Simulation summary

theta-CuAl2 (I4/mcm)
functional: DFT-PBEsol
phonon-limited basal-plane resistivity at 300 K: 5.170 μΩ cm
phonon-induced electrical resistivity in the c direction at 300 K: 4.945 μΩ cm
λe-ph: 0.377
electron mean free path at 300 K: 16.04 nm
measured: resistivity 7 μΩ cm (θ, body-centred tetragonal, 293 K), resistivity 8 μΩ cm (body-centered tetragonal)

ZnNiLaGe2 (I-4m2)
functional: DFT-r2SCAN
phonon-limited basal-plane resistivity at 300 K: 24.57 μΩ cm
phonon-induced electrical resistivity in the c direction at 300 K: 32.27 μΩ cm
λe-ph: 0.343
electron mean free path at 300 K: 8.244 nm